Calculated properties

Within HSE06 hybrid DFT, Sr<sub>4</sub>TiCoO<sub>8</sub> (strontium titanium cobalt oxide) (space group No. 65) is found to have a lattice parameter along the a axis of 5.387 angstrom, a unit-cell parameter b of 12.47 angstrom and a unit-cell parameter c of 5.381 angstrom.

Within r2SCAN meta-GGA, a Ba dopant on a Rb site (Ba<sub>Rb</sub>) in Rb<sub>2</sub>Ag<sub>2</sub>ZrSe<sub>2</sub>Te<sub>2</sub> (space group No. 5) (on 1 of 8 sublattice sites) is found to have a lattice parameter along the a axis of 6.376 angstrom, a unit-cell parameter b of 14.49 angstrom, a unit-cell parameter c of 6.366 angstrom, an average distance from the dopant site to its 18 nearest neighbors of 4.088 angstrom and a relative change in mean atomic volume of -1.048 %.

A C dopant on a N site (C<sub>N</sub>) (site 2 of 4) in Ga<sub>2</sub>Al<sub>5</sub>N<sub>7</sub> (gallium aluminum nitride) (space group No. 44) (x_C = 7.14%) was studied in r2SCAN meta-GGA, where its lattice parameter along the a axis equals 3.124 angstrom, its unit-cell parameter b equals 21.87 angstrom, its unit-cell parameter c equals 4.441 angstrom, its average distance from the dopant site to its 4 nearest neighbors equals 1.971 angstrom and its relative change in mean atomic volume equals 1.334 %.

Ir2Pt (space group Cmcm) was studied in r2SCAN meta-GGA, where its lattice parameter along the a axis equals 3.864 angstrom, its unit-cell parameter b equals 11.66 angstrom and its unit-cell parameter c equals 3.876 angstrom.

Within r2SCAN meta-GGA, a Zn dopant on a Pt site (Zn<sub>Pt</sub>) in Mn<sub>3</sub>PtNi<sub>4</sub> intermetallic (space group No. 65) (on 1 of 4 sublattice sites) is found to have a lattice parameter along the a axis of 5.471 angstrom, a unit-cell parameter b of 10.91 angstrom, a unit-cell parameter c of 3.300 angstrom, an average distance from the dopant site to its 12 nearest neighbors of 2.583 angstrom and a relative change in mean atomic volume of -0.871 %.

A Hf dopant on a Ta site (Hf<sub>Ta</sub>) in ordered Ta<sub>0.5</sub>Nb<sub>0.5</sub>W<sub>3</sub> (space group No. 123) (on 1 of 4 sublattice sites) was studied in r2SCAN meta-GGA, where its lattice parameter along the a axis equals 4.524 angstrom, its unit-cell parameter c equals 6.397 angstrom, its average distance from the dopant site to its 8 nearest neighbors equals 2.796 angstrom and its relative change in mean atomic volume equals 0.384 %.

An As dopant on a S site (As<sub>S</sub>) (next to 3 Sn) in HfSn<sub>3</sub>S<sub>6</sub>Se<sub>2</sub> (space group No. 12) (on 1 of 12 sublattice sites) was studied in r2SCAN meta-GGA, where its lattice parameter along the a axis equals 12.89 angstrom, its unit-cell parameter b equals 7.652 angstrom, its unit-cell parameter c equals 7.368 angstrom, its average distance from the dopant site to its 3 nearest neighbors equals 2.691 angstrom and its relative change in mean atomic volume equals 1.577 %.

A Sc dopant on a Cd site (Sc<sub>Cd</sub>) in chalcopyrite CdGeAs<sub>2</sub> (on 1 of 10 sublattice sites) was studied in r2SCAN meta-GGA, where its lattice parameter along the a axis equals 5.999 angstrom, its unit-cell parameter c equals 11.31 angstrom, its average distance from the dopant site to its 4 nearest neighbors equals 2.648 angstrom and its relative change in mean atomic volume equals 0.780 %.